DFT results

crystal & space group & system & functional & remark & result \\
\hline
rutile GeO2 & P42/mnm & As on Ge's site, charge 0, spin 1/2, about D2h symmetry & PBEsol on HSE06 geometries & this charge is never the stable one & total net spin on arsenic atoms 0.23 electrons; total net spin on germanium atoms 0.14 electrons; total net spin on oxygen atoms 0.63 electrons \\
wurtzite gallium(III) nitride & P6$_3$mc & cadmium–arsenic defect pair (Cd$_{Ga}$–As$_{N}$), net charge 0, electron spin 1/2, roughly Cs local symmetry & DD-PBE0 on HSE06 geometries & - & total net spin on arsenic atoms 0.47 electrons; total net spin on cadmium atoms 0.10 electrons; total net spin on gallium atoms 0.04 electrons; total net spin on nitrogen atoms 0.39 electrons \\
zinc-blende GaAs & F-43m & B on Ga's site next to a vacancy of Ga, charge 0, spin 3/2, about Cs symmetry & PBEsol on HSE06 geometries & the ground state is unsure; not a gapped ground state in this method & total net spin on arsenic atoms 2.48 electrons; total net spin on boron atoms 0.02 electrons; total net spin on gallium atoms 0.50 electrons \\